{"formula": "Au3Ag7", "sg": "C2/m", "case": "(110) surface, 7.8 Å film", "xc": "EAM (force field)", "surface energy [J/m2]": 1.1}